Calculated properties

SCAN gives a neutral Ru vacancy (site 2 of 3) in Ti2Ru3Ir3Al4 (Imm2) (24-atom cell) a density of states within about 0.4 eV of the Fermi energy of 0.220 states/eV per atom.
LDA gives a neutral Rb vacancy in hcp elemental rubidium (36-site supercell) a density of states within about 0.4 eV of the Fermi energy of 0.750 states/eV per atom.
HSE06 predicts that the neutral O interstitial in PdSr₃ (Cmcm, #63) (24-site supercell) has a density of states within about 0.4 eV of the Fermi energy of 0.529 states/eV per atom.
optB88-vdW gives a neutral Au vacancy (next to 4 Ag and 8 Au) in AgAu₂ (I4₁/amd, #141) (24-site supercell) a density of states within about 0.4 eV of the Fermi energy of 0.312 states/eV per atom.
PBEsol gives Ta substituting for Hf in ordered Hf₀.₅Ti₁.₅Al (P3̄m1, #164) (sublattice concentration 1/6) a density of states within about 0.4 eV of the Fermi energy of 0.974 states/eV per atom.
r2SCAN predicts that F substituting for S (6-fold site) in trivanadium tetrasulfide (P6₃/m, #176) (sublattice concentration 1/16) has a density of states within about 0.4 eV of the Fermi energy of 0.513 states/eV per atom.
r2SCAN gives Ag₂NiCo₂Rh (P1, #1) a density of states within about 0.4 eV of the Fermi energy of 0.776 states/eV per atom, a spin polarisation near the Fermi level of -57.75 % and a max. atomic spin moment m_s of 2.138 μ_B.
HSE12s gives Co substituting for Mo in A15 trimolybdenum silicide (sublattice concentration 1/24) a density of states within about 0.4 eV of the Fermi energy of 0.382 states/eV per atom, a spin polarisation near the Fermi level of 1.05 %, a net spin magnetization integrated over the cell of 2.784 μ_B and a max. atomic spin moment m_s of 2.451 μ_B.